Computed values

When rhombohedral ordered KI0.375Br0.5Cl0.125 (R-3m, rhombohedral) is calculated with r2SCAN+rVV10, the electron density of states mass is 0.38 m_e, the effective density of conduction states at 300 K is 5.8e+18 per cm³, the distance to the next conduction band is 0.94 eV, the hole mass is 3.9 m_e, the hole density of states mass is 5.9 m_e and the effective density of valence states at 300 K is 3.6e+20 per cm³. We ran r2SCAN meta-GGA on monoclinic Cs2RuF8 (C2/m, monoclinic) and found that its nearest neighbours (Ru–F) is 1.86 Å, its nearest neighbours (F–F) is 1.97 Å and its nearest neighbours (Cs–F) is 2.91 Å.